Calculated properties

With MACE-MPA-0 (machine-learned potential), we obtain for SnZnCo2 [P4/mmm, No. 123] an E_form of 0.0 eV atom⁻¹.